We ran GGA-PBEsol on ordered In0.4Al0.6N in R3m (pressurized to 10 GPa) (remark: doubtful) and found that its mean clamped-ion dielectric constant is 5.815 and its direction-averaged n(0) is 2.411. When rhombohedral bismuth ferrite in R3c (uniaxial [0001] strain of -1.5%, laterally clamped) is calculated with HSE06 hybrid DFT, the net magnetization is 0.00 μB per atom. Experiment gives BiFeO3 (perovskite) a saturation moment per atom of 0.01 μB (in a saturating field, 5 K, weak ferromagnetism of canted antiferromagnet, epitaxial film, SQUID magnetometry). We ran GGA-PBEsol on Zn2NbTi in P4/mmm (uniaxial [100] strain of +2%, laterally clamped) (remark: without LO-TO splitting) and found that its highest phonon wavenumber at q = 0 (without LO–TO splitting) is 285 1/cm. When Al2PdAgTa2 in C2/m is calculated with SevenNet-l3i5 (machine-learned potential), the Voigt–Reuss–Hill shear modulus is 62.39 GPa, the Young's modulus (Voigt–Reuss–Hill average) is 166.1 GPa, the polycrystalline Poisson's ratio ν (Hill average) is 0.331, the vL (polycrystal) is 4.811 km/s, the S-wave velocity of the polycrystalline material is 2.419 km/s and the ΘD (elastic) is 318.2 K. When Li2BaSiO4 in I-42m is calculated with TASK, the hole effective mass (harmonic mean over directions) is 1.269 m0. When ordered Al0.8Ga0.2 in I4/m (in the unit cell of Al4Si) is calculated with r2SCAN meta-GGA, the lowest q = 0 optical phonon frequency ν_opt (minus sign if imaginary) is 162.1 1/cm. When Al2SiS in I-42d is calculated with HSE06 hybrid DFT, the calculated smallest direct gap is 2.171 eV. We ran rev-vdW-DF2 on VWTa2C4 in Cmmm and found that its DOS within ~0.2 eV of EF is 0.444 states/eV per atom. We ran DFT-LDA on NaCaBN2 in I-4m2 and found that its conduction-band effective mass is 0.50 m0. When Al2CoRu in Cmmm is calculated with GGA-PBEsol, the DOS within ~0.2 eV of EF is 0.641 states/eV per atom, the Voigt–Reuss–Hill shear modulus is 118.2 GPa, the Young's modulus (Voigt–Reuss–Hill average) is 297.2 GPa, the polycrystalline Poisson's ratio ν (Hill average) is 0.258, the vL (polycrystal) is 7.080 km/s and the S-wave velocity of the polycrystalline material is 4.045 km/s. When Ir2VNbO8 in Immm is calculated with GGA-PBEsol, the vL (polycrystal) is 6.696 km/s, the S-wave velocity of the polycrystalline material is 3.208 km/s and the ΘD (elastic) is 488.2 K. We ran PET-OMat-S (machine-learned potential) on AlYGe in P-6m2 and found that its heat of formation is -0.61 eV per atom.